- ThSc in P4/mmm: r2SCAN+rVV10 (remark: doubtful: the cell and its end members may not have kept one structure) energy of mixing from Th and Sc in the Fm-3m structure -7.758 meV/atom